SiO2/Si(001) interface at a compressive biaxial strain of 1.5%, Si atom (bonded to 4 Si at 2.32 to 2.34 Å; 2.8 Å from the defect's centre; 7.7 Å into the Si from the interface) at interstitial H (charge +1; 8.1 Å into the Si from the interface) in a stack by HSE06 ΔSCF (remark: atoms' shifts narrowly missed their lab check; one small model of the interface; the frozen core made Si's shifts 12% too large in test molecules) -> XPS binding-energy shift of Si 2p from the same atom's defect-free value 0.39 eV
Si3N4 film on the Si(001) substrate, Si atom (bonded to 1 H at 1.52 Å and 4 N at 1.80 to 1.92 Å; bonded to the added H; 1.5 Å into the amorphous Si3N4 from the interface) at interstitial H (charge -1; 1.1 Å into the amorphous Si3N4 from the interface) in a stack by r²SCAN ΔSCF on HSE06 geometries (remark: atoms' shifts narrowly missed their lab check; one small model of the interface; the frozen core made Si's shifts 12% too large in test molecules; includes this model's interface dipole) -> Si 2p core-level shift relative to the mean binding energy inside defect-free Si 1.34 eV